DFT results

Q: What does r2SCAN give for (0001) cleavage with H occupying interstitial sites on the fracture plane in silicon carbide (SiC) [No. 186] (4H phase, planar H concentration 24.4 at./nm², i.e. 2 per primitive surface unit cell, electrically neutral cell, plane spacing d = 1.89 Å at the cut, Si termination facing C termination) (remark: not checked against measurements; may depend on the slab's thickness; the guests by themselves already part the crystal)?
A: The change in unrelaxed cleavage energy per H atom with respect to the pristine crystal is -1.89 eV.

Task: estimate the PBEsol on rescaled r2SCAN geometries result for (111) cleavage with H occupying interstitial sites on the fracture plane in germanium (Ge) [No. 227] (H coverage of the plane 14.31 atoms nm⁻² or 2 per primitive 1×1 cell, no net cell charge, cleavage through a 2.46 Å interlayer gap) (remark: not checked against measurements; the guests by themselves already part the crystal).
Answer: change in unrelaxed cleavage energy per H atom with respect to the pristine crystal -1.06 eV, rigid-block cohesive strength estimated at the separation of maximum traction in r2SCAN -0.03 GPa and relative change in cohesive strength vs. the pure crystal (estimated at the r2SCAN peak-stress separation) -100.2 %

Task: estimate the r2SCAN result for cleavage through a sheet of interstitial H in the (100) plane of Mo [Im-3m] (10.07 H per nm² or 1 per primitive cell of the plane, neutral cell, cut between atomic planes 1.58 Å apart) (remark: not checked against measurements; r2SCAN probably overstates the clean faces' magnetism).
Answer: change in unrelaxed cleavage energy per H atom with respect to the pristine crystal -0.83 eV, peak tensile stress in unrelaxed cleavage 35.0 GPa and change in peak cohesive stress (σ_max − σ_max,pure)/σ_max,pure -18.3 %

Task: estimate the r2SCAN+rVV10 on r2SCAN geometries result for cleavage through a sheet of interstitial H in the (0001) plane of Ru [P63/mmc] (15.79 H per nm² or 1 per primitive cell of the plane, neutral cell, cut between atomic planes 2.13 Å apart) (remark: not checked against measurements).
Answer: change in unrelaxed cleavage energy per H atom with respect to the pristine crystal -0.88 eV, rigid-block cohesive strength estimated at the separation of maximum traction in r2SCAN 32.0 GPa and relative change in cohesive strength vs. the pure crystal (estimated at the r2SCAN peak-stress separation) -22.1 %

Q: What does r2SCAN give for cleavage through a sheet of interstitial H in the (111) plane of Si [Fd-3m] (1.95 H per nm² or 1 per 4 primitive cells of the plane, neutral cell, cut between atomic planes 2.36 Å apart) (remark: not checked against measurements; may be of another magnetic state)?
A: The change in unrelaxed cleavage energy per H atom with respect to the pristine crystal is -2.24 eV, the peak tensile stress in unrelaxed cleavage is 17.5 GPa and the change in peak cohesive stress (σ_max − σ_max,pure)/σ_max,pure is -21.5 %.